Calculated properties

crystal, system, theory, remark, result
low-density a-InGaZnO₄ (ρ = 5.24 g/cm³), "In atom (bonded to 4 O; 3.96 Å from the defect) at an O vacancy holding one H (charge -1; as H on metal; the missing O was bonded to 2 Ga and 1 Zn; nearest metals Zn at 1.5 Å, Ga at 1.7 Å, Ga at 2.1 Å, In at 3.3 Å and In at 3.8 Å)", HSE06 on r2SCAN geometries, "such values missed their lab check, which had only other elements; a learned potential made the glass; metals trap two of the electrons, and in HSE06 such forms are almost never as stable as charge +1", indium-115 quadrupolar coupling C_Q 374 MHz
amorphous SiO2 with 4.1 OH per nm², "adsorbed product of the step O-H* + (O)2Hf(NEtMe)2* → (O)3Hf(NEtMe)* + HNEtMe (earlier: Hf(NEtMe)4 binds at O-H and loses NEtMe as HNEtMe, then the grafted group loses NEtMe as HNEtMe to another O-H), coverage 0.69 per nm²", r2SCAN on r2SCAN+rVV10 geometries, "one small patch, and a learned potential made the glass; the surface is metastable, as it has a lower form; the product may have lower forms", adsorption-induced vacuum level shift ΔE_vac (relative to the surface without adsorbate) -0.48 eV
baddeleyite-type HfO₂, "Cu substituting for Hf, charge +1, spin 1, about C1 symmetry, nucleus: Hf with 7 O at 2.06 to 2.17 Å, 4.44 Å from the atom with the most spin", r2SCAN on HSE06 geometries, "a lower, rearranged state exists; the ground state is unsure", Voronoi atomic spin population ρ -0.017 electrons